Calculated properties

* amorphous-phase GaF3, vacancy left by removing a top Ga atom (originally bonded to 5 F) and 3 F, A = 1.39 nm² per surface cell: ωB97M-V//r²SCAN+rVV10 (remark: not checked against measurements; one site of one small amorphous model) change in energy once the other metal atoms can change sites -0.14 eV
* amorphous-phase AlOF, vacancy left by removing a top Al atom (originally bonded to 4 F and 2 O) and 3 F, reconstructed surface, 1.39 nm² cell: rev-vdW-DF2//r²SCAN+rVV10 (remark: not checked against measurements; one site of one small amorphous model) change in energy once the other metal atoms can change sites -0.59 eV